DFT results

[DFT (PBEsol)] rhombohedral MgHf2Pt4Zn in R-3m, uniaxially strained by +1.2% along [0001]: density of states within about 0.2 eV of the Fermi energy = 0.494 states/eV per atom, elastic strain energy = 1.168 meV/atom, uniaxial tensile stress (negative in compression) = 1.739 GPa